Computed values

With PBE+D3(BJ), we obtain for gray As a G_VRH of 44.67 GPa, an aggregate Young's modulus Y (VRH) of 106.2 GPa, an energy per atom referenced to the Cmce structure of -44.67 meV atom⁻¹ and a Poisson's ratio (Voigt–Reuss–Hill average) of 0.189. In the lab, it shows a Young's modulus of 75.8 GPa.

With PBEsol0, we obtain for wurtzite AlN [P6₃mc, hexagonal] (-4.5% equibiaxial strain in (11-20), other strain components zero) a calculated Eg of 6.78 eV. When unstrained AlN (wurtzite, P63mc) is measured, the band gap is 6.0 eV (300 K).

With HSE06@PBE, we obtain for fluorite-type O₂Si a calculated Eg of 3.63 eV. In the lab, O2Si (amorphous) shows a band gap of 8.8 eV (photoconductivity threshold taken as the gap).

Calculations on NbSe₂Ta₂Te₄ [Cm, monoclinic] (ε_[001] = +0.75%, uniaxial) with optB88-vdW yield an average volume per atom of 26.4 Å³ per atom.